Calculated properties

Y2Rh2Co [Immm], at 15 GPa | PBEsol | magnetic moment per atom 0.2 μ_B/atom
YbFe2Ge2 [I4/mmm], spins ferromagnetic | r²SCAN+rVV10 | magnetic moment per atom 1.0 μ_B/atom
Fe2AgAl3 [P4/mmm] | HSE06 | magnetic moment per atom 0.2 μ_B/atom
Ru4Fe2NiAl7 [C2/m] | r²SCAN | magnetic moment per atom 0.2 μ_B/atom